First-principles data

[r2SCAN on HSE06 geometries] wurtzite GaN (P63mc), Mn on Ga's site next to interstitial N, charge +1, spin 2, about Cs symmetry, nucleus: Ga with 4 N at 1.94 to 1.96 Å, 3.17 Å from the atom with the most spin, mean of 2 alike (remark: a state with opposed spins is lower; not HSE06's ground state): ⁶⁹Ga quadrupole coupling constant = 6.86 MHz, spin-up minus spin-down electron count in the atom's Voronoi cell = 0.010 electrons
[PBEsol on HSE06 geometries] beta-Ga2O3 (C2/m), Li on Ga's site, charge +1, spin 3/2, on the Ga site with 4 O at a mean 1.84 Å, about Cs symmetry, nucleus: Ga with 4 O at 1.83 to 1.86 Å, 5.33 Å from the atom with the most spin (remark: the ground state is unsure): ⁶⁹Ga quadrupole coupling constant = -16.5 MHz, spin-up minus spin-down electron count in the atom's Voronoi cell = -0.002 electrons